Simulation summary

r²SCAN run on amorphous In-Zn oxide (In:Zn = 1:1), O atom (bonded to 1 In and 3 Zn; 3.28 Å from the defect) at interstitial H (charge -1; as H on metal; nearest metals Zn at 1.7 Å, Zn at 1.7 Å, Zn at 2.1 Å, In at 3.4 Å and Zn at 3.5 Å) (remark: such values missed their lab check; a learned potential made the glass; usually not the lowest form at this charge; includes a lasting rearrangement of the glass) finished: ¹⁷O NMR quadrupolar coupling parameter C_Q = 3.01 MHz, electric field gradient asymmetry parameter = 0.13
LAK on r²SCAN geometries run on amorphous 1:1:4 indium-gallium-zinc oxide, O atom (bonded to 4 Zn; 3.16 Å from the defect) at interstitial H (charge +1; as a hydroxyl; nearest metals Zn at 2.4 Å, Zn at 2.4 Å, Zn at 2.5 Å, Zn at 2.7 Å and In at 2.7 Å) (remark: such values missed their lab check; a learned potential made the glass; the sign means little, as η is near 1) finished: ¹⁷O NMR quadrupolar coupling parameter C_Q = 2.01 MHz
r²SCAN run on amorphous 1:1:2 indium-gallium-zinc oxide, O atom (bonded to 4 In; 3.26 Å from the defect) at interstitial H (charge +1; as a hydroxyl; nearest metals In at 2.7 Å, In at 2.8 Å, Zn at 2.9 Å, Zn at 2.9 Å and Ga at 3.1 Å) (remark: such values missed their lab check; a learned potential made the glass) finished: ¹⁷O NMR quadrupolar coupling parameter C_Q = -3.59 MHz, electric field gradient asymmetry parameter = 0.16
r²SCAN run on amorphous In-Zn oxide (In:Zn = 1:2), O atom (bonded to 4 Zn; to 3 Zn without the defect; 3.98 Å from the defect) at interstitial H (charge -1; as a hydroxyl; nearest metals Zn at 2.4 Å, Zn at 2.5 Å, Zn at 2.5 Å, Zn at 2.5 Å and In at 3.1 Å) (remark: such values missed their lab check; a learned potential made the glass; it may ionize in a larger cell; metals trap two of the electrons, and in HSE06 such forms are almost never as stable as charge +1; includes a lasting rearrangement of the glass) finished: ¹⁷O NMR quadrupolar coupling parameter C_Q = -1.93 MHz, electric field gradient asymmetry parameter = 0.60
r²SCAN run on a-In-Zn-O (cation ratio In:Zn = 2:1), O atom (bonded to 4 In; 3.78 Å from the defect) (the higher in coupling of 2 such) at interstitial H (charge -1; as a hydroxyl; nearest metals In at 2.4 Å, In at 2.7 Å, In at 2.7 Å, In at 2.8 Å and Zn at 2.8 Å) (remark: such values missed their lab check; a learned potential made the glass; the structure isn't a minimum in HSE06; it may ionize in a larger cell; metals trap two of the electrons, and in HSE06 such forms are almost never as stable as charge +1) finished: ¹⁷O NMR quadrupolar coupling parameter C_Q = 2.63 MHz, electric field gradient asymmetry parameter = 0.68
LAK on r²SCAN geometries run on amorphous 1:4:1 indium-gallium-zinc oxide, O atom (bonded to 3 Ga at 1.81 to 1.93 Å), sample 8, generated by quenching, no defect introduced (remark: such values missed their lab check; a learned potential made the glass) finished: ¹⁷O NMR quadrupolar coupling parameter C_Q = 4.44 MHz
HSE06 on r²SCAN geometries run on a-In-Ga-O (cation ratio In:Ga = 3:1), O atom (bonded to 2 In and 2 Ga; 2.95 Å from the defect) at interstitial H (charge -1; as a hydroxyl; nearest metals Ga at 2.3 Å, Ga at 2.4 Å, In at 2.8 Å, In at 3.0 Å and In at 3.1 Å) (remark: such values missed their lab check; a learned potential made the glass; it may ionize in a larger cell; metals trap two of the electrons, and in HSE06 such forms are almost never as stable as charge +1; the sign means little, as η is near 1) finished: ¹⁷O NMR quadrupolar coupling parameter C_Q = 2.08 MHz
LAK on r²SCAN geometries run on amorphous In-Ga oxide (In:Ga = 2:1), O atom (bonded to 2 In and 1 Ga; 2.75 Å from the defect) at an O vacancy holding one H (charge +1; as H on metal; the missing O was bonded to 2 In and 1 Ga; nearest metals In at 1.9 Å, Ga at 2.0 Å, In at 2.5 Å, In at 3.4 Å and In at 3.4 Å) (remark: such values missed their lab check; a learned potential made the glass) finished: ¹⁷O NMR quadrupolar coupling parameter C_Q = 3.92 MHz
LAK on r²SCAN geometries run on InGaZnO4 in the amorphous state, O atom (of a hydroxyl; neighbours In at 2.15 Å (which has 5 O), In at 2.20 Å (6 O); H at 0.983 Å; 0.98 Å from the defect) at an O vacancy holding two H (charge 0; as one H on metal and a hydroxyl; the missing O was bonded to 3 In; nearest metals In at 2.0 Å, In at 2.2 Å, In at 2.3 Å, Zn at 3.0 Å and In at 3.2 Å) (remark: such values missed their lab check; a learned potential made the glass; includes a lasting rearrangement of the glass; the sign means little, as η is near 1) finished: ¹⁷O NMR quadrupolar coupling parameter C_Q = -4.92 MHz, electric field gradient asymmetry parameter = 0.89
LAK on r²SCAN geometries run on amorphous In-Ga-Zn oxide (In:Ga:Zn = 1:3:6), O atom (bonded to 2 Ga and 1 Zn at 1.85 to 2.12 Å), defect-free, quenched sample 8 (remark: such values missed their lab check; a learned potential made the glass) finished: ¹⁷O NMR quadrupolar coupling parameter C_Q = 4.07 MHz
LAK on r²SCAN geometries run on a-Ga-Zn-O (cation ratio Ga:Zn = 1:5), O atom (bonded to 5 Zn; 2.91 Å from the defect) at interstitial H (charge +1; as a hydroxyl; nearest metals Zn at 2.4 Å, Zn at 2.5 Å, Zn at 2.5 Å, Zn at 2.6 Å and Zn at 2.8 Å) (remark: such values missed their lab check; a learned potential made the glass; includes a lasting rearrangement of the glass) finished: ¹⁷O NMR quadrupolar coupling parameter C_Q = 2.65 MHz
r²SCAN with semicore states run on amorphous 5:1:3 indium-gallium-zinc oxide, O atom (bonded to 2 In and 2 Zn at 1.97 to 2.15 Å), sample 6, generated by quenching, no defect introduced (remark: such values missed their lab check; a learned potential made the glass) finished: ¹⁷O NMR quadrupolar coupling parameter C_Q = 3.59 MHz
r²SCAN run on a-In-Ga-O (cation ratio In:Ga = 1:5), O atom (bonded to 2 In and 2 Ga; 3.89 Å from the defect) at interstitial H (charge +1; as a hydroxyl; nearest metals Ga at 2.3 Å, Ga at 2.5 Å, In at 2.8 Å, Ga at 2.8 Å and In at 3.3 Å) (remark: such values missed their lab check; a learned potential made the glass; includes a lasting rearrangement of the glass; the sign means little, as η is near 1) finished: ¹⁷O NMR quadrupolar coupling parameter C_Q = 2.73 MHz, electric field gradient asymmetry parameter = 0.96
LAK on r²SCAN geometries run on a-In-Zn-O (cation ratio In:Zn = 1:5), O atom (bonded to 2 In and 2 Zn; 3.04 Å from the defect) at interstitial H (charge -1; as H on metal; nearest metals In at 1.8 Å, Zn at 1.8 Å, Zn at 2.8 Å, Zn at 2.9 Å and Zn at 3.0 Å) (remark: such values missed their lab check; a learned potential made the glass; usually not the lowest form at this charge) finished: ¹⁷O NMR quadrupolar coupling parameter C_Q = 1.67 MHz
HSE06 on r²SCAN geometries run on amorphous 2:1:3 indium-gallium-zinc oxide, O atom (bonded to 1 In and 3 Zn; 2.60 Å from the defect) at two interstitial H from a split H2 (charge 0; as one H on metal and a hydroxyl; the metals nearest to either H are Zn at 1.7 Å, Zn at 1.8 Å, Zn at 2.2 Å, In at 2.6 Å and In at 2.8 Å) (remark: such values missed their lab check; a learned potential made the glass) finished: ¹⁷O NMR quadrupolar coupling parameter C_Q = -2.41 MHz
HSE06 on r²SCAN geometries run on amorphous 2:1:1 indium-gallium-zinc oxide, O atom (bonded to 1 In and 2 Ga; 2.79 Å from the defect) at an O vacancy with one H 2.6 Å away (charge -1; as H on metal; the missing O was bonded to 1 In, 1 Ga and 2 Zn; the metals nearest to the vacant site are Ga at 1.6 Å, In at 1.7 Å, Zn at 2.2 Å, Zn at 2.3 Å and Zn at 3.6 Å) (remark: such values missed their lab check; a learned potential made the glass; metals trap two of the electrons, and in HSE06 such forms are almost never as stable as charge +1) finished: ¹⁷O NMR quadrupolar coupling parameter C_Q = 4.07 MHz